crystal; theory; remark; energy change of the surface reaction, each species adsorbed on its own [eV]
CH₂C(O)CHC(CH)O* + O* -> CH₂C(O)CHC(C)O* + OH* on Ru (0001); r2SCAN+rVV10//rev-vdW-DF2; not checked against measurements; 0.51
CH₃OH* + I* -> CH₃O* + HI* on Mo (321); RPBE//rev-vdW-DF2; not checked against measurements; 0.76